Simulation summary

At the DFT-r2SCAN level, Ir4B (P63/mmc) shows a mass per unit volume of 20.26 g/cm3, a ΔE vs. competing phases of 40 meV per atom, an E_coh per atom of 7.02 eV per atom and a DOS at the Fermi level of 0.62 per eV per atom.
At the DFT-r2SCAN level, Ni2Pd6Te (Cmmm) shows a shear modulus of 53 GPa and a Young's modulus of 142 GPa.
According to DFT-r2SCAN, C3Cl2O6 (R-3c) has an average volume per atom of 19.9 A^3/atom.
At the DFT-r2SCAN level, Be3N4WZn (R3m) shows a shear modulus of 143 GPa and a Young's modulus of 360 GPa.
According to DFT-r2SCAN, AsMn2Pb (P-3m1) has a mass per unit volume of 7.56 g/cm3, an E_coh per atom of 3.20 eV per atom and a DOS at the Fermi level of 0.455 per eV per atom.
At the DFT-r2SCAN level, AlF6KLiRb (Pnma) shows an incompressibility of 48 GPa.
According to r2SCAN, harmonic, AsCuHfSe (P3m1) (element: Cu) has a 1D u_rms(Cu) at 298 K (r2SCAN) of 0.094 Å.
According to r2SCAN+U, Mn2O5Si (C2/c) has a maximum local magnetic moment of 3.33 μ_B, a saturation magnetic polarisation Js of 0.00 T and an energy advantage of parallel spin alignment over the best alternative arrangement of -41.8 meV per magnetic atom.
According to r2SCAN+rVV10, As4Co3CuTa (R3m) has an average volume per atom of 14.6 A^3/atom.
According to r2SCAN+rVV10, AuBiZn2 (Cm) (no spin) has a computed band gap of 0.00 eV.
At the r2SCAN+rVV10 level, Mo2Se5 (P1) shows a ΔEf of -0.63 eV per atom.
At the PBEsol+DMFT at 600 K with a fixed double counting, paramagnetic level, Cr2IrO6 (P4_2/mnm) (double counting: fixed, bands: pbesol, kelvin: 600) shows a paramagnetic DMFT band gap of 0.0 eV, a max. long-lived local moment mz (DMFT, PM phase) of 2.60 μ_B and a largest instantaneous local magnetic moment along one axis from DMFT of 2.86 μ_B.